Computed values

* cubic diamond (carbon), substitutional O (OC), q = -2, no scattering by free electrons or holes: r²SCAN + T-matrix and Boltzmann transport (remark: this method missed its lab check on dopants that give free carriers) κph (T = 300 K, n_def = 1 × 10¹⁷ cm⁻³) 2330 W m-1 K-1, κ_lat(300 K) at a defect concentration of 1×10¹⁸ cm⁻³ 2200 W m-1 K-1, lattice thermal conductivity (LTC) with 1 × 10^19 defects/cm^3 at T = 300 K 1550 W m-1 K-1, lattice thermal conductivity at 300 K for a defect concentration of 1 × 10²⁰ cm⁻³ 663 W m-1 K-1, phonon heat conductivity for 1 × 10²¹ defects per cubic centimeter at 300 K 247 W m-1 K-1
* indium(III) phosphide (InP), Co on the In site (CoIn): r²SCAN+rVV10 Q_Bader(Co), q = +2 0.37 e, Q_Bader(Co), q = 0 0.62 e, Q_Bader(Co), q = -1 0.65 e
* fluorine-passivated Si(100)-2×1 surface with a single F on every dimer atom, surface Si atom (bonded to F and 2 Si, and to O of the adsorbate; 1.4 Å below the adsorbate-free surface's top heavy atom; Si-F 1.61 Å, Si-Si 2.36 Å, Si-adsorbate O 1.61 Å) beside reacted H2O2 (split into 2 × OH (on Si)), surface coverage 0.85 nm⁻²: r²SCAN on r²SCAN+rVV10 geometries (remark: other products may be lower) Q_Bader of Si (ground state) 1.71 e, Bader atomic charge q(Si) in the core-hole final state, hole charge counted 0.96 e
* 4H-carborundum, Be on the C site (BeC), at a cubic (k) C lattice site, total spin moment 0 μB in the +4 charge state and 1 μB in the +3 charge state: HISS + one-dimensional multiphonon theory with HSE06 coupling (remark: it has rearranged away from the named sites; an unsure charge correction; the repulsion is overstated; such values missed their lab check badly, and real capture can be far faster) direct multiphonon hole capture cross-section at 300 K, charge state +3 1.2e-22 cm²
* exchange reaction MoCl4(g) + Zn(C2H5)2(g) → Mo(C2H5)Cl3(g) + Zn(C2H5)Cl(g): transition-state theory with Eckart tunneling on PW6B95-D3(BJ)//ωB97X-D3(BJ) (remark: not checked against measurements; a lower saddle may exist; overstated, as the saddle lies below the reactants) base-10 logarithm of the limiting high-pressure rate constant k∞ in cm³ molecule⁻¹ s⁻¹ at 100 °C -13.9, base-10 logarithm of the limiting high-pressure rate constant k∞ in cm³ molecule⁻¹ s⁻¹ at 200 °C -14.2, base-10 logarithm of the limiting high-pressure rate constant k∞ in cm³ molecule⁻¹ s⁻¹ at 300 °C -14.4, base-10 logarithm of the limiting high-pressure rate constant k∞ in cm³ molecule⁻¹ s⁻¹ at 400 °C -14.5
* α-quartz silicon dioxide, B–Ge complex (BSi–GeSi), charge +1, spin 1, about C1 symmetry, nucleus: O with 2 Si at 1.59 to 1.63 Å, 2.6 Å from the atom with the most spin: PBEsol on HSE06 geometries (remark: HSE06, which gave the structure, may spread the hole too far) ¹⁷O isotropic hyperfine coupling constant -1.18 MHz, anisotropic ¹⁷O hyperfine coupling constant b (A∥ = a + 2b) -5.81 MHz, ¹⁷O CQ -5.02 MHz, spin density integrated over the atom's Voronoi cell 0.070 electrons
* Ir_4 cluster on the clean TiC(100) surface, no chemical reaction with the support: RPBE (remark: the same calculation in r2SCAN+rVV10 missed its lab check) energy of the heaped or upright form less the flat-lying form 0.75 eV
* amorphous In-Ga-O with In:Ga = 3:1, In atom (with a share of the trapped electrons; neighbours O at 2.12, 2.13, 2.27, 2.48 and 2.52 Å; nearest metal In at 2.98 Å; 3.8 Å from the defect) at interstitial H (charge -1; as a hydroxyl; nearest metals In at 2.6 Å, In at 2.8 Å, In at 2.8 Å, In at 2.9 Å and Ga at 3.0 Å): HSE06 on r²SCAN geometries (remark: such values missed their lab check, which had only other elements; a learned potential made the glass; the structure isn't a minimum in HSE06; it may ionize in a larger cell; metals trap two of the electrons, and in HSE06 such forms are almost never as stable as charge +1; includes a lasting rearrangement of the glass; the sign means little, as η is near 1) ¹¹⁵In C_Q 240 MHz, EFG tensor asymmetry 0.88
* aqueous-phase Si–Ge bond scission in the SiGe cluster model Si(GeH3)(OH)2-GeH3 by HF in the presence of HCl, with 3 extra water molecules treated explicitly, 1 mol L⁻¹ preassembled etchant, via an associative pathway: ωB97M-V/SMD//B3LYP-D4 (remark: this method missed its lab check; ωB97M-V's barriers for Ge and SiGe are far above those from measured etch rates) Δ‡G at 25 °C (greatest increase from the reactants or any preceding local minimum) 66.9 kJ/mol, log10 of the Eyring rate constant per bond (s⁻¹) at 25 °C and 1 M preassociated etchant 1.1
* Co adatom on Co(0001), 3% biaxial tension: transition-state theory on RPBE (remark: not checked against measurements; only a scale, as the barrier is under 3 kT) k_hop per path along the easiest direction (T = 400 °C) 2.5e+11 s⁻¹
* tetragonal P42/nmc HfO2 with Ti substituting 6.25% of the cations, epitaxial constraint: polar phase (001), biaxial strain -2%, orientation of lowest energy for this phase, 1 SQS, Hf30Ti2O64: PBEsol (remark: not checked against measurements; the tetragonal cell is distorted, and is tetragonal only on average) minimum pseudocubic lattice parameter 4.899 Å, middle pseudocubic lattice parameter 5.114 Å, longest edge of the pseudocubic cell 5.235 Å
* copper (Cu), interstitial O (O_i), in the lowest-energy configuration along its migration path: r2SCAN (remark: the same calculation in PBEsol missed its lab check) trace of the relaxation volume tensor 11.4 Å³